Computed values

## amorphous In-Zn-O with In:Zn = 1:5, Zn atom (bonded to 4 O; 2.02 Å from the defect) at an O vacancy (charge +2; the missing O was bonded to 1 In and 3 Zn; nearest metals Zn at 2.0 Å, Zn at 2.2 Å, Zn at 2.5 Å, In at 2.6 Å and In at 3.3 Å)
r2SCAN results
remark: such values missed their lab check; a learned potential made the glass
zinc-67 quadrupolar coupling C_Q: 26.3 MHz
quadrupole asymmetry parameter η: 0.64

## a-InGaZnO (In:Ga:Zn = 1:2:1), Zn atom (bonded to 4 O; 2.75 Å from the defect) at an O vacancy holding one H (charge +1; as H on metal; the missing O was bonded to 1 In and 2 Ga; nearest metals Ga at 1.8 Å, In at 2.3 Å, Zn at 2.8 Å, Zn at 2.8 Å and Zn at 3.1 Å)
r2SCAN results
remark: such values missed their lab check; a learned potential made the glass
zinc-67 quadrupolar coupling C_Q: 12.6 MHz
quadrupole asymmetry parameter η: 0.74

## amorphous In-Zn-O with In:Zn = 2:1, Zn atom (bonded to 4 O; 3.75 Å from the defect) at an O vacancy holding two H (charge 0; as two H on metals; the missing O was bonded to 4 In; nearest metals In at 2.1 Å, In at 2.3 Å, In at 2.4 Å, In at 2.8 Å and Zn at 3.7 Å)
r2SCAN results
remark: such values missed their lab check; a learned potential made the glass
zinc-67 quadrupolar coupling C_Q: 18.9 MHz
quadrupole asymmetry parameter η: 0.33

## amorphous In-Zn oxide (In:Zn = 1:2), Zn atom (bonded to 5 O; 3.55 Å from the defect) at an O vacancy holding one H (charge +1; as H on metal; the missing O was bonded to 2 In and 2 Zn; nearest metals Zn at 1.9 Å, In at 2.1 Å, In at 2.2 Å, Zn at 2.7 Å and Zn at 3.4 Å)
r2SCAN results
remark: such values missed their lab check; a learned potential made the glass; includes a lasting rearrangement of the glass
zinc-67 quadrupolar coupling C_Q: 27.5 MHz
quadrupole asymmetry parameter η: 0.45

## amorphous Ga-Zn oxide (Ga:Zn = 1:1), Zn atom (bonded to 4 O and 1 H; to 4 O without the defect; 1.46 Å from the defect) at an O vacancy holding one H (charge -1; as H on metal; the missing O was bonded to 1 Ga and 2 Zn; nearest metals Zn at 1.5 Å, Zn at 2.1 Å, Ga at 2.7 Å, Ga at 2.9 Å and Ga at 3.4 Å)
HSE06 on r2SCAN geometries results
remark: such values missed their lab check; a learned potential made the glass; metals trap two of the electrons
zinc-67 quadrupolar coupling C_Q: 39.0 MHz

## amorphous In-Ga-Zn oxide (In:Ga:Zn = 1:1:4), Zn atom (bonded to 4 O; 2.48 Å from the defect) at interstitial H (charge -1; as a hydroxyl; nearest metals Zn at 2.5 Å, In at 2.6 Å, Zn at 2.9 Å, In at 2.9 Å and Zn at 3.4 Å)
LAK on r2SCAN geometries results
remark: such values missed their lab check; a learned potential made the glass; metals trap two of the electrons, and in HSE06 such forms are almost never as stable as charge +1; includes a lasting rearrangement of the glass
zinc-67 quadrupolar coupling C_Q: 29.1 MHz

## amorphous In-Ga-Zn oxide (In:Ga:Zn = 1:4:1), Zn atom (bonded to 4 O; 2.46 Å from the defect) at an O vacancy (charge +2; the missing O was bonded to 2 Ga and 1 Zn; nearest metals Ga at 2.2 Å, Zn at 2.5 Å, Ga at 2.9 Å, Ga at 3.0 Å and Ga at 3.2 Å)
HSE06 on r2SCAN geometries results
remark: such values missed their lab check; a learned potential made the glass; includes a lasting rearrangement of the glass
zinc-67 quadrupolar coupling C_Q: 25.9 MHz

## a-InGaZnO (In:Ga:Zn = 2:1:3), Zn atom (bonded to 4 O; 3.53 Å from the defect) (the lower in coupling of 2 such) at an O vacancy (charge 0; the missing O was bonded to 3 In; nearest metals In at 1.9 Å, In at 2.0 Å, In at 2.6 Å, Ga at 2.7 Å and Ga at 3.2 Å)
r2SCAN results
remark: such values missed their lab check; a learned potential made the glass
zinc-67 quadrupolar coupling C_Q: 25.2 MHz
quadrupole asymmetry parameter η: 0.63